r2SCAN+rVV10//rev-vdW-DF2 gives the reaction ring-C6* → chain-C6* on Si-terminated MnP-type RhSi(011) (axes b < a < c) (chain-C6: a chain of bare carbon atoms, ring-C6: a ring of bare carbon atoms) (remark: the same calculation in rev-vdW-DF2 missed its lab check) an activation barrier from the adsorbed reactant of 0.61 eV. RPBE//rev-vdW-DF2 predicts that the reaction Ru(C2H5)Cp(CO)2* → RuCp(CO)2* + C2H5* on Ru(0001) precovered with 7.5 NH per nm² (cell cross-section 1.59 nm^2) (remark: the reactant is unbound in this method, so this means little) has an activation barrier from the adsorbed reactant of 1.05 eV. RPBE//rev-vdW-DF2 gives the reaction CH3CH2CH2C* → CH3CH2CHC* + H* on Mo(110) an activation barrier from the adsorbed reactant of 0.48 eV. rev-vdW-DF2 predicts that the elementary step HCOO* → CO₂* + H* on F-covered Ir(111) with 13.6 preadsorbed F atoms per nm² (cell cross-section 1.03 nm^2) (remark: this method missed its lab check on clean surfaces' barriers; the barrier may be too high, as the path starts above the reactants' lowest state; the saddle is mainly another motion than the bond's breaking) has an activation barrier from the adsorbed reactant of 2.04 eV and a reverse activation barrier from the separately adsorbed products of 1.70 eV. rev-vdW-DF2 predicts that the reaction Me-amd* → CH3NC(CH3)NCH2* + H* on Ni(111) (Me-amd: N,N'-dimethylacetamidinate) (remark: this method missed its lab check) has an activation barrier from the adsorbed reactant of 0.55 eV. optB88-vdW//rev-vdW-DF2 gives the reaction TiCpCl* → TiCl* + (Cp)* on Al-terminated γ-TiAl(110) (remark: the same calculation in rev-vdW-DF2 missed its lab check; the saddle has no imaginary mode on a rigid slab) an activation barrier from the adsorbed reactant of 1.70 eV. RPBE//rev-vdW-DF2 predicts that the reaction MoOBr4* → MoOBr3* + Br* on Si-terminated tetragonal MoSi2(112) (remark: the surface itself rearranges; further bonds break past the saddle) has an activation barrier from the adsorbed reactant of 0.11 eV. RPBE//rev-vdW-DF2 predicts that Ta(CH₃O)₃N* → Ta(CH₃O)₂N* + CH₃O* on TaN(101̄1) (ε phase, N-term.) has an activation barrier from the adsorbed reactant of 0.53 eV. rev-vdW-DF2 gives the elementary step HCHO* + * → CH₂* + O* on Rh(111) (remark: this method missed its lab check) an activation barrier from the adsorbed reactant of 1.10 eV and an energy of the transition state relative to the gas-phase reactant of -0.03 eV. r2SCAN+rVV10//rev-vdW-DF2 gives the reaction TaCp(CO)4* → TaCp(CO)3* + CO* on Al-terminated Al3Ta(110) precovered with 17.2 Al per nm² (cell cross-section 1.86 nm^2) (remark: the same calculation in rev-vdW-DF2 missed its lab check on clean surfaces' barriers) an activation barrier from the adsorbed reactant of 0.86 eV, an energy of the transition state relative to the gas-phase reactant of 0.22 eV and an energy of the transition state less that on the clean surface, both relative to the gas of 0.87 eV. r2SCAN+rVV10//rev-vdW-DF2 gives the transfer of one CH₃CH(CH₂)CH₃ ligand from adsorbed Rh(CH₃CH(CH₂)CH₃)(CO)₂ onto the Al/Rh-terminated RhAl(110) surface to leave adsorbed Rh(CO)₂ (remark: the same calculation in rev-vdW-DF2 missed its lab check) an activation barrier from the adsorbed reactant of 0.49 eV. rev-vdW-DF2 predicts that the loss of one H atom from adsorbed CHOH to the Al/Ni-terminated NiAl(110) surface, leaving COH* and H* (remark: this method missed its lab check) has an activation barrier from the adsorbed reactant of 0.75 eV. r2SCAN+rVV10//rev-vdW-DF2 predicts that the elementary step SiHBr₃* + * → SiBr₃* + H* on W(110) (remark: the same calculation in rev-vdW-DF2 missed its lab check; it probably has a faster way to split; the saddle is mainly another motion than the bond's breaking) has an activation barrier from the adsorbed reactant of 0.22 eV and an energy of the transition state relative to the gas-phase reactant of -0.83 eV. rev-vdW-DF2 predicts that scission of chemisorbed RuCl₃ into adsorbed RuCl₂ and adsorbed Cl on CsCl-type RuSi(110) with Ru/Si termination (remark: this method missed its lab check; the saddle has no imaginary mode on a rigid slab) has an activation barrier from the adsorbed reactant of 0.35 eV. r2SCAN+rVV10//rev-vdW-DF2 gives the surface reaction CO* → C* + O* over the Si-terminated (101̄2) plane of NbSi₂ (remark: the same calculation in rev-vdW-DF2 missed its lab check) an activation barrier from the adsorbed reactant of 1.14 eV and an energy of the transition state relative to the gas-phase reactant of -0.32 eV. r2SCAN+rVV10//rev-vdW-DF2 gives the loss of one H atom from adsorbed CH₃NHCH₂CH₂N(CH₃)CH₃ to the Ni/Si-terminated NiSi(111) surface, leaving CH₃N(CH₃)CH₂CH₂NCH₃* and H* (remark: the same calculation in rev-vdW-DF2 missed its lab check) an activation barrier from the adsorbed reactant of 0.78 eV and an energy of the transition state relative to the gas-phase reactant of -1.36 eV. RPBE//rev-vdW-DF2 gives Cl transfer from adsorbed cyclo[CH(SiCl₃)CHCHCHCH] to the Si-terminated PtSi(011) surface (indexed with b < a < c) to form adsorbed cyclo[CH(SiCl₂)CHCHCHCH] an activation barrier from the adsorbed reactant of 1.14 eV and an energy of the transition state relative to the gas-phase reactant of 0.20 eV. rev-vdW-DF2 predicts that the reaction chain-C6* → 2 CCC* on Co/Si-terminated CoSi(100) (chain-C6: a chain of bare carbon atoms) (remark: this method missed its lab check; the barrier may be far too high, as the path may not begin at the reactant's lowest pose) has an activation barrier from the adsorbed reactant of 1.67 eV. r2SCAN+rVV10//rev-vdW-DF2 predicts that the reaction Zn(C2H5)(hfac)* → Zn(C2H5)* + hfac* on Cu(111) (hfac: hexafluoroacetylacetonate) (remark: the same calculation in rev-vdW-DF2 missed its lab check) has an activation barrier from the adsorbed reactant of 0.25 eV and an energy of the transition state relative to the gas-phase reactant of -1.35 eV. optB88-vdW//rev-vdW-DF2 predicts that the surface reaction Al(CH₃CH(CH₂)CH₃)Cl₂(ads) → AlCl₂(ads) + CH₃CH(CH₂)CH₃(ads) on IrAl(110), Al/Ir-terminated (remark: the same calculation in rev-vdW-DF2 missed its lab check; an earlier saddle may be higher) has an activation barrier from the adsorbed reactant of 0.16 eV and an energy of the transition state relative to the gas-phase reactant of -2.04 eV. optB88-vdW//rev-vdW-DF2 predicts that dissociation of adsorbed SiClCH₃ into adsorbed SiCH₃ and an adsorbed Cl atom on Ni-terminated δ-Ni₂Si(100) (axes b < a < c) (remark: the same calculation in rev-vdW-DF2 missed its lab check) has an activation barrier from the adsorbed reactant of 0.06 eV. RPBE//rev-vdW-DF2 predicts that the elementary step MoOI₂* + * → MoOI* + I* on Mo₃Si(110) with Si termination has an activation barrier from the adsorbed reactant of 0.20 eV. rev-vdW-DF2 predicts that the reaction MoH2Cp2* → MoH2(cyclo[CCHCHCHCH])(Cp)* + H* on Mo/N-terminated β-Mo2N(001) (remark: this method missed its lab check; it probably has a faster way to split) has an activation barrier from the adsorbed reactant of 0.48 eV and an energy of the transition state relative to the gas-phase reactant of -3.41 eV. RPBE//rev-vdW-DF2 gives the reaction cyclo[CH(SiCl3)CHCHCHCH]* → cyclo[CH(SiCl2)CHCHCHCH]* + Cl* on Si-terminated TiSi(210) (axes b < c < a) (remark: the reactant is unbound in this method, so this means little) an activation barrier from the adsorbed reactant of 1.30 eV.